Q: What does r2SCAN give for Ba6Sc2Ga4O15 (No. 13)?
A: The average volume per atom is 15 Å3/atom.

Q: What does r2SCAN give for YMg5Au6 (P2/m)?
A: The average volume per atom is 19 Å3/atom.

Q: What does r2SCAN+rVV10 give for K3U3GeS8 (No. 166)?
A: The average volume per atom is 27 Å3/atom.

Q: What does r2SCAN give for TbPtAl (No. 62)?
A: The average volume per atom is 20 Å3/atom.

Task: estimate the r2SCAN result for Rb2TiMoN4 (No. 82).
Answer: average volume per atom 18 Å3/atom

Task: estimate the r2SCAN+rVV10 result for Y8AgGe3Te4 (R-3m).
Answer: average volume per atom 27 Å3/atom

Q: What does r2SCAN give for LiInZrS4 (No. 74)?
A: The average volume per atom is 22 Å3/atom.

Q: What does r2SCAN+U+rVV10 give for Sn2VF6 (No. 12)?
A: The average volume per atom is 15 Å3/atom.

Task: estimate the r2SCAN result for Pd2AgAl8 (No. 12).
Answer: average volume per atom 16 Å3/atom

Task: estimate the r2SCAN result for LaRh2Ga (No. 59).
Answer: average volume per atom 19 Å3/atom

Q: What does r2SCAN give for BaIrGa4 (Pmma)?
A: The average volume per atom is 21 Å3/atom.

Q: What does r2SCAN give for Sr2MnS3 (Pnma)?
A: The average volume per atom is 24 Å3/atom.